We ran rev-vdW-DF2 on the band of the Si-O stretch of OH bonded to Si (mixed with the bend of OH bonded to Si; motion of the slab's own bonds; the lower in wavenumber of 2 such; 2 modes per cell) at the reacting site after the step O-HfBr3* + H2O → O-HfBr2(OH)* + HBr (earlier: HfBr4 binds at O-H and loses Br as HBr) on α-cristobalite SiO2(101) surface with 4.9 single silanol groups per nm² (computational cell 1.6 nm² in area) (remark: the product may have lower forms) and found that its average length of the stretching bonds is 1.650 angstrom.